With r2SCAN, we obtain for B₅P₃Sb₂ in No. 160 a lowest ω_opt(Γ) (< 0 if imaginary) of 83.55 cm⁻¹.
Calculations on TiNbGaAl in Pmmm (-1% biaxial strain in the (100) plane) with PET-OMat-S (machine-learned potential) yield a lowest ω_opt(Γ) (< 0 if imaginary) of 155.0 cm⁻¹.
With r2SCAN, we obtain for CrTi₄ in No. 87 (+3% biaxial strain in the (001) plane) a lowest ω_opt(Γ) (< 0 if imaginary) of 69.57 cm⁻¹.
With HSE06, we obtain for AlGa₃NAs₃ in No. 156 a lowest ω_opt(Γ) (< 0 if imaginary) of 51.25 cm⁻¹.
Calculations on Bi₃GaAl₂Rb₃H₃ in No. 146 with SevenNet-0+D3(BJ) (machine-learned potential) yield a lowest ω_opt(Γ) (< 0 if imaginary) of 43.21 cm⁻¹.
With N12, we obtain for barium metatantalate in No. 55 a lowest ω_opt(Γ) (< 0 if imaginary) of 36.55 cm⁻¹.
Calculations on ordered AlP₀.₇₅As₀.₂₅ in No. 38 (-1.5% biaxial strain in the (010) plane) with PBEsol yield a lowest ω_opt(Γ) (< 0 if imaginary) of 78.77 cm⁻¹, an orientation-averaged phonon thermal conductivity at 300 K of 44.59 W/m·K and an average κL at 300 K (isotopically pure) of 44.59 W/m·K.
Calculations on tetraindium tritelluride in No. 166 (on the lattice of Bi4Te3) with PET-OMAD-S (machine-learned potential) yield a lowest ω_opt(Γ) (< 0 if imaginary) of 27.99 cm⁻¹.
Calculations on H₃F₂ in No. 1 (at 6 GPa) with rVV10 yield a lowest ω_opt(Γ) (< 0 if imaginary) of 70.82 cm⁻¹.
With r2SCAN, we obtain for FeCoScGe₂ in No. 119 a lowest ω_opt(Γ) (< 0 if imaginary) of 134.1 cm⁻¹.
With PBEsol, we obtain for AuRb₂H₅ in No. 107 a lowest ω_opt(Γ) (< 0 if imaginary) of 61.47 cm⁻¹.
With HSE06, we obtain for Cu₄Si in No. 87 a lowest ω_opt(Γ) (< 0 if imaginary) of 118.3 cm⁻¹.
Calculations on W2NbIr in P42/mmc with PBEsol yield a lowest ω_opt(Γ) (< 0 if imaginary) of 73.56 cm⁻¹.
With PBEsol, we obtain for TiW₂Si₂C₅ in No. 156 a lowest ω_opt(Γ) (< 0 if imaginary) of 29.27 cm⁻¹.
Calculations on L12 Pt₃Ti in No. 221 with MACE-MPA-0 (machine-learned potential) yield a lowest ω_opt(Γ) (< 0 if imaginary) of 117.7 cm⁻¹.
With PBEsol, we obtain for KC₂O₂ in No. 12 a lowest ω_opt(Γ) (< 0 if imaginary) of 65.80 cm⁻¹, an average electronic part of the relative permittivity of 2.523 and a n∞ (orientational average) of 1.588.